| compound | symmetry | case | method | energy of substitution [eV] |
|---|---|---|---|---|
| FeSi-type ruthenium monosilicide | P213 | Tc substitutional on Ru (Tc_Ru), 1 in 16 | DFT (PBEsol) | 0.3 |